At the PBE+D3(BJ) level, In<sub>3</sub>AlGa<sub>2</sub>P<sub>3</sub>As<sub>3</sub> (space group Cm) shows a calculated largest energy gap near the Fermi level of 0.214 eV and a calculated HOMO-LUMO energy gap ΔE<sub>HL</sub> of 0.214 eV. At the PBE+D3(BJ) level, a substitutional Pb impurity at the Bi site (3-fold site) in BiSbS<sub>3</sub> (space group Cm) (1 in every 6 substituted) (remark: doubtful: the moment doesn't fit the electron count, so bands are partly filled on this k-mesh) shows a calculated largest energy gap near the Fermi level of 0.521 eV and a calculated HOMO-LUMO energy gap ΔE<sub>HL</sub> of 0.000 eV.